Task: estimate the LAK on r2SCAN+rVV10 geometries result for 2H-MoTe₂:Sb (P63/mmc, [Sb] = 5.4×10²⁰ cm⁻³, 2.08% of Te sites) (bulk layered crystal, periodic array of neutral dopants, at the undoped r2SCAN+rVV10 lattice, no spin-orbit coupling) (remark: the same calculation in HSE06 missed its lab check; the sampled k-points may miss some valleys).
Answer: optical effective mass of the undoped host with the same number of holes in a jellium background 1.18 m_0 and unscreened plasma energy of the pristine host with as many holes and a uniform compensating background charge 0.794 eV

Q: What does HSE06 on r2SCAN geometries give for a Ga atom (bonded to 4 O; 3.69 Å from the defect) at an O vacancy holding one H (charge -1; as H on metal; the missing O was bonded to 2 In and 2 Ga; nearest metals Ga at 1.6 Å, Ga at 1.7 Å, In at 2.5 Å, In at 2.9 Å and In at 3.5 Å) in amorphous In-Ga-Zn-O (In:Ga:Zn = 3:2:1) (remark: such values missed their lab check; a learned potential made the glass; metals trap two of the electrons, and in HSE06 such forms are almost never as stable as charge +1; includes a lasting rearrangement of the glass)?
A: The ⁷¹Ga QCC (C_Q) is 19.8 MHz.

Task: estimate the LC-ωPBE-D3(BJ)/SMD//B3LYP-D4 result for the oxidation of the Si-Si bond in the silicon cluster model Si(SiH₃)₂F-SiH₃ by H₂SO₅ in aqueous solution (3 further explicit waters, etchant at 1 mol/L, its parts already together, multistep oxidation) (remark: this method missed its lab check; the change with temperature is unreliable).
Answer: decadic logarithm of the Eyring–Polanyi rate per bond in s⁻¹ at 80 °C with the pre-formed etchant complex at 1 mol dm⁻³ -6.1 and decadic logarithm of the Eyring–Polanyi rate per bond in s⁻¹ at 130 °C with the pre-formed etchant complex at 1 mol dm⁻³ -5.0

Task: estimate the RPBE result for a single tungsten adatom on tungsten (110) with iridium on a quarter of the top-layer lattice sites (remark: not checked against measurements; the added element's arrangement is assumed).
Answer: hopping diffusion barrier E_hop along the lowest-barrier direction 1.455 eV and energy barrier for the exchange mechanism with a surface atom 1.622 eV

Q: What does PBEsol ΔSCF on r2SCAN+rVV10 geometries give for a C atom (in C10H10Ni; bonded to H and 2 C, and to C of the surface) of reacted NiCp2 (turned into C11H13Ni (with CH3 from the slab, on Si)) on trimethylsilylated α-cristobalite SiO₂(101) (2.4 OSiMe3/nm², 2.4 OH/nm²) (coverage 0.61 per nm²) (remark: not checked against measurements; one of several forms of this termination; other products may be lower)?
A: The C 1s binding energy shift relative to C bonded to 4 H in gas-phase CH₄ is -1.26 eV.

Q: What does r2SCAN meta-GGA give for C at a vacancy trap on the Co sublattice of Co1 Ti1 (Pm3̄m) (C next to 2 Co and 4 Ti) (remark: not checked against measurements; run without spin, though r2SCAN and PBEsol would make the crystal ferromagnetic; a site further from the vacancy may bind it more)?
A: The vacancy trapping energy of interstitial carbon neglecting zero-point energy (positive when trapping is favorable) is -0.05 eV and the binding energy E_b between the vacancy and the C interstitial (zero-point vibrations included, positive if binding is favourable) is -0.05 eV.

Task: estimate the PBEsol on r2SCAN geometries result for Mg migration by the vacancy mechanism in Ti3SiC2 (P63/mmc) (on Si's site, paired with a vacancy of Si) (remark: the same calculation in r2SCAN missed its lab check; diffusion in real samples may be far faster).
Answer: E_a for diffusion, equilibrium c_v, vs. bulk Si 3.61 eV

Task: estimate the TASK result for V_O near the amorphous-Al₂O₃/ZnO(112̄0) interface (4.2 Å into the amorphous Al2O3 from interface 1, at a site bonded to 3 Al) (remark: one site in one model; shallow levels aren't counted; a lower structure may be missing).
Answer: sole stable charge state within the ZnO band gap 2 e

Task: estimate the DD-PBE0 on HSE06 geometries result for the boron-magnesium pair (BSi–MgSi) in 4H-SiC (4H polytype, charge -1, spin 1, on the quasi-cubic site of Si and the quasi-cubic site of Si, about C1 symmetry, nucleus: C with 1 B at 1.78 Å and 3 Si at 1.88 to 1.90 Å, 2.63 Å from the atom with the most spin) (remark: the ground state is unsure).
Answer: ¹³C Fermi contact term a 27.8 MHz, dipolar ¹³C hyperfine coupling constant T (A∥ = a_iso + 2T) 4.93 MHz and spin density integrated over the atom's Voronoi cell 0.101 electrons

Task: estimate the harmonic transition-state theory on rev-vdW-DF2 result for the reaction Ti(N(CH3)2)3(Cp)* → Ti(N(CH3)2)2(Cp)* + N(CH3)2* on Si-terminated C54-TiSi2(111) precovered with 13.2 H per nm² (1.82 nm² cell) (remark: this method missed its lab check on clean surfaces' barriers; the surface itself rearranges; the layer rearranges into a lower form than its reference; counts from the reactant's rearranged layer; the top may be too high, as its layer is in a higher form than the reactant's; the search may have missed a lower arrangement of the layer; may include a further rebuilding of the surface; may be too fast, as any rise to the separated fragments isn't counted).
Answer: log10 k_f(200 °C) in s⁻¹ -0.2, log10 k_f(300 °C) in s⁻¹ 1.9 and log10 k_f(400 °C) in s⁻¹ 3.3

Q: What does HSE06 on r2SCAN geometries give for a Ga atom (bonded to 4 O; 3.32 Å from the defect) at an O vacancy holding two H (charge 0; as two H on metals; the missing O was bonded to 2 Ga and 1 Zn; nearest metals Ga at 2.0 Å, Zn at 2.0 Å, Ga at 2.3 Å, Ga at 3.2 Å and Ga at 3.2 Å) in amorphous Ga-Zn-O with Ga:Zn = 2:1 (remark: such values missed their lab check; a learned potential made the glass)?
A: The ⁷¹Ga QCC (C_Q) is -17.0 MHz.

Task: estimate the HSE06 hybrid DFT result for zinc substituting for hafnium near the interface of amorphous HfO₂ on amorphous In₃GaZn₂O₈ (0.9 Å into the amorphous HfO2 from interface 2, at a site bonded to 8 O) (remark: one site in one model).
Answer: net spin moment, q = +2 0.00 μ_B, d(Zn–O), shortest bond of the Zn atom, q = +2 1.962 Å and q_IAO(Zn), charge state +2 1.51 e

Q: What does PBE0-D3(BJ)//ωB97X-D3(BJ) give for the reactant complex of the gas-phase reaction Hf(CH3O)(MeCp)2(CH3) + HOSiH2OSiH2OH → Hf(OSiH2OSiH2OH)(MeCp)2(CH3) + CH3OH (singlet; path: proton relay through the neighboring OH; second reactant: a molecular model of a pair of neighbouring silanols; surface modeled: silica) (remark: not checked against measurements)?
A: The H_rel (298 K, separated reactants as zero) is -59.4 kJ mol⁻¹.

Q: What does HISS give for a Ga vacancy near the interface of pseudomorphic Al0.25Ga0.75N on GaN(0001) (1.0 Å into the GaN from interface 1, the Ga face, (0001), of GaN against Al0.25Ga0.75N, at a site bonded to 4 N) (remark: one site in one model; shallow levels aren't counted; the defect moves or rebonds away from this site; a broken-symmetry spin state)?
A: The lowest-energy charge state with the Fermi level at the GaN valence band edge is 3 e and the favored charge state under n-type-limit conditions, E_F = E_C of GaN is -3 e.

Task: estimate the r2SCAN+rVV10 result for W at the CSL interface of Ir(111) with two graphene layers (one solute atom per 0.83 nm², matched at 13:16 surface cells, rotated by 13.9°, graphene strained by -0.5% and -0.5%) (remark: not checked against measurements; an idealized interface, with no sites tried inside the graphene).
Answer: surface segregation energy, substitutional solute in bulk Ir to the Ir fracture surface, negative if bound -0.40 eV

Q: What does rev-vdW-DF2 give for the band of the S-H stretch of hydrogen-bonded SH2 bonded to Zn (the higher in wavenumber of 2 such; one mode per cell) at the reacting site before the step S-H* + MoO2Cl2 → S-MoO2Cl* + HCl on sphalerite-type ZnS(110) with a 2:1 mix of molecular and dissociated (SH + H) H₂S, totaling one molecule per surface Zn (1.2 nm² cell)?
A: The mean length of the bonds involved in the stretch is 1.391 Å.

Task: estimate the r2SCAN meta-GGA result for an ordered alloy with Y on 1 of 16 Mo sites in Mo (Im-3m) (neutral Mo15Y cell of symmetry Pm-3m, in tension along [100], other stresses relaxed).
Answer: strain perpendicular to both the pulling direction and [010] at 15% axial extension -4.1 % and strain perpendicular to both the pulling direction and [010] at 17.5% axial extension -4.9 %

Task: estimate the r2SCAN+rVV10 result for a single Mg adatom at a B step (with a triangular microfacet) of Hf(0001) (remark: this method missed its lab check on barriers; the slab's magnetism may be an artefact).
Answer: E_d on the upper terrace (hop mechanism) 0.145 eV, activation energy for adatom hopping along the foot of the step 0.315 eV, interlayer hopping barrier E_a, upper step edge → lower terrace 0.810 eV, excess energy of the hop-down transition state over the terrace-hop transition state 0.689 eV, E_a for step descent by exchange (initial state at the upper step edge) 1.011 eV and Ehrlich–Schwoebel barrier for exchange (step-descent saddle energy minus terrace saddle energy) 0.890 eV

Task: estimate the r2SCAN+rVV10 result for a shorted capacitor of wurtzite Al0.67Sc0.33N (0001) between Ti-ended TiN(111) electrodes (8 cation planes thick, ordered alloy with zigzag chains of the rarer cation, rock-salt TiN strained to fit the film, single domain, with Y in place of all the outermost cations at its top interface, polarized away from the top interface, planes counted from the interface that the polarization points away from) (remark: not checked against measurements; the electrode is strained by up to 5.6%).
Answer: mean QTAIM charge of the cations in cation plane 1 1.68 e, mean QTAIM charge of the cations in cation plane 2 2.16 e, mean QTAIM charge of the cations in cation plane 3 2.22 e, mean QTAIM charge of the cations in cation plane 4 2.23 e, mean QTAIM charge of the cations in cation plane 5 2.23 e and mean QTAIM charge of the cations in cation plane 6 2.22 e

Task: estimate the rev-vdW-DF2 result for Hf(HN(CH3)2)(N(CH3)2)3N adsorbed on Hf/N-terminated HfN(100) (remark: this method missed its lab check).
Answer: E_f (vs. Hf(s), CH₄(g), NH₃(g), H₂(g)) 1.36 eV

Task: estimate the r2SCAN meta-GGA result for Co1 Si1 (P2₁3) (B20 structure, in tension along [110], other stresses relaxed) (remark: this method missed its lab check).
Answer: theoretical tensile strength, taken at the first true-stress peak 26.5 GPa and normalised ideal strength σ_id/E 0.078

Q: What does r2SCAN+rVV10 give for a loss peak (mostly the Ga-H stretch of GaH bonded to three N) in the infrared difference spectrum (after less before, reacting groups only, field normal to the surface, 20 cm-1 line width) of the step H* + H* → H2(g) (at two neighbouring top atoms (Ga-H and Ga-H); with H on three top atoms in four) on H-covered Al0.25Ga0.75N(0001) (1.0 nm² cell) (remark: not checked against measurements; the product may have lower forms)?
A: The magnitude of the negative IR difference peak per cell, as the intensity of one line of equal height is 50 km/mol.

Task: estimate the HSE06 hybrid DFT result for the hafnium-hafnium pair (HfLa–HfLa) in A-type La₂O₃ (charge -1, spin 1/2, about C1 symmetry, nucleus: La with 7 O at 2.37 to 3.10 Å, with the most spin) (remark: this charge is never the stable one; the cell is far too small for this state; the isotropic part lacks core polarization).
Answer: A_iso(¹³⁹La) 54.2 MHz and lanthanum-139 axial hyperfine parameter b (with A∥ = a + 2b) 7.75 MHz

Task: estimate the TASK result for an N-vacancy–H complex near the interface of h-BN on a single WSe₂ layer (1.9 Å into the h-BN from interface 1) (remark: one site in one model; one charge is only metastable; includes a wider rearrangement of the stack; its depth differs with its charge; the same calculation in HSE06 missed its lab check).
Answer: trap level E_t(+2/0) measured from E_V of the WSe₂ monolayer -0.32 eV and trap level E_t(+1/0) measured from E_V of the WSe₂ monolayer -0.77 eV

Q: What does PBEsol on r2SCAN+rVV10 geometries give for a free-standing rhombohedral (R3) HfO₂(111) slab with 5 cation layers (indexed on a 5.1 × 5.1 × 5.1 Å cell, with 2 × (O replaced by NH) on each face per 44 Å² cell, faces named by its polarization as cut) (remark: not checked against measurements; the film left that phase as it relaxed, and what it became depends on the search; sensitive to the arrangement of H)?
A: The difference in vacuum energy level, positively poled face minus negatively poled face is 0.00 eV.

Q: What does TASK give for an O vacancy near the interface of HfSiO4 on Si(001) (0.4 Å into the amorphous HfSiO4 from interface 1, the upper (001) face of Si against HfSiO4) (remark: one site in one model; one charge is only metastable; the same calculation in HSE06 missed its lab check)?
A: The +1/0 trap level above the silicon valence band edge is -0.40 eV.

Task: estimate the rev-vdW-DF2 result for a 3-layer stack of H-MoTe2 in AbA BcB CbC stacking (sites lettered from the bottom, anions in capitals) (remark: not checked against measurements; sensitive to the choice of valence shells).
Answer: interlayer E_bind (per interface) 23.38 meV/Å^2

Task: estimate the DD-r2SCAN result for palladium on the titanium site (PdTi) in rutile TiO₂ (P4₂/mnm) (net spin 1 μB at charge -1 and 2 μB at charge -2) (remark: depends on the cell's size; such barriers missed their lab check, and real ones can be far lower).
Answer: ΔE_b for e⁻ capture (Marcus), initial charge state -1 0.02 eV

Q: What does HSE06 hybrid DFT give for a Zn atom (bonded to 3 O at 1.94 to 2.05 Å and 1 N at 2.21 Å; bonded to the added N; 0.3 Å into the amorphous InGaZn4O7 from the interface) at an O vacancy with 2 N in place of 2 O beside it (charge +5; spin moment 1 μB; 0.9 Å into the amorphous Al2O3 from the interface) in a stack of Al₂O₃ on InGaZn₄O₇ (both amorphous) (remark: one small model of the interface; includes a wider rearrangement of the stack; atoms move off their sites)?
A: The ground-state IAO charge of Zn is 1.49 e.

Task: estimate the r2SCAN-D4//ωB97X-D3(BJ) result for the gas-phase formation of RuO(CH₃O)F₃ and HF from RuOF₄ and CH₃OH by protonolysis (remark: the same calculation in ωB97M-V missed its lab check on transition metals' reaction enthalpies).
Answer: molar reaction enthalpy Δ_rH at T = 298 K -55.4 kJ mol⁻¹

Q: What does RPBE-D3//r2SCAN+rVV10 give for single N atom adsorbed on an a-Ta₂O₅ slab bearing 4.7 OH per square nanometre (coverage 0.79 per nm²) (remark: not checked against measurements; one small patch, and a learned potential made the glass; the surface is metastable, as it has a lower form; a bond of the surface opens)?
A: The ΔE_ads (negative means binding) is -1.73 eV and the E_ads (vs. ½ N₂) is 3.33 eV.

Q: What does DD-PBE0 on HSE06 geometries give for Ge on Al's site next to a vacancy of N in wurtzite AlN (P63mc) (charge -1, spin 1/2, about Cs symmetry, nucleus: Al with 4 N at 1.86 to 1.90 Å, 5.27 Å from the atom with the most spin, mean of 2 alike) (remark: this charge is never the stable one; rough, as it's sensitive to the k-mesh; the isotropic part lacks core polarization)?
A: The isotropic hyperfine parameter a for ²⁷Al is 14.9 MHz and the ²⁷Al dipolar hyperfine coupling b (A_∥ = a_iso + 2b) is 1.56 MHz.